crystal  space group  system  theory  remark  result
LaAgOS  P4/nmm  O vacancy, in the growth that favours it most  r²SCAN with HSE06 band edges  further charges may be stable; The perfect crystal gains by a distortion that a defect or a carrier set off in another calculation, so it is probably unstable at 0 K, and these numbers are for the undistorted form  formation energy for E_F in the middle of the band gap 1.62 eV
Cu2CdIn2Se5(001)  Cm  top layer half a layer of Se, then CuSe  r²SCAN+rVV10  -  WF 5.68 eV
M'-type LuTaO4  -  O vacancy hopping, ion charge: -2, path: the easiest  HSE06 on a learned potential's paths  -  activation energy for migration 1.10 eV
Ni0.746Pd0.254  Fm-3m  random alloy  r2SCAN meta-GGA  -  mixing enthalpy ΔH_mix 39.6 meV atom⁻¹; Ω (regular solution model) 0.209 eV per shared site; total spin moment per atom 0.67 μB/atom; ρ 9.97 g cm⁻³; unit-cell volume increase over the Vegard value 2.1 %
Ca2Ni0.75Co0.25WO6  P2_1/c  statistically disordered mixed crystal  r²SCAN+U  -  E_form -2.63 eV/atom
BaLaAuTeSe2  Cmcm  Y at the Ba position (YBa), in the growth limit that most favours this defect  r²SCAN+rVV10 with HSE06 band edges  -  defect formation energy at the valence band maximum (q = +1) 0.68 eV; defect formation energy at the valence band maximum (q = 0) 2.12 eV; defect formation energy at the valence band maximum (q = -1) 3.05 eV
AgTa2F12(100)  P-1  top layer F, then 2 F, from the bulk band edges  r²SCAN+rVV10  -  ionization energy 9.60 eV
hetaerolite (ZnMn2O4)  -  (001) slab, top layer half a layer of Zn, then Mn2O4  r²SCAN+U  -  E_SS − E_V (filled surface states) 0.34 eV; tensile surface stress τ averaged over in-plane directions -0.5 N/m
C7H14Ag2N4S2  P-1  -  r²SCAN+rVV10  -  exfoliation energy of the unrelaxed monolayer 25.9 meV/Å^2; bulk layer spacing d 6.23 Å; shortest interlayer contact 2.14 Å
C5H4N2O5Pb  P21/c  (001) surface, ending in H (out of CHON) over CON (out of CHON), C3O, CO2N, H, PbH2O, PbH2O, H, CO2N, C3O, CHON, CHON and C3O, from the bulk band edges  r²SCAN+rVV10  -  ionization energy 6.42 eV
2-MnP4(10-1)  -  top layer P, then P and Mn, from the bulk band edges  r2SCAN meta-GGA  -  electron affinity 4.68 eV
MgHg2Te3  Cc  Hg vacancy defect (VHg), lattice site 4a (0.0 0.42 1.0), growth environment most favourable for its incorporation  r²SCAN+rVV10 with HSE06 band edges  further charges may be stable  formation energy for E_F in the middle of the band gap 1.24 eV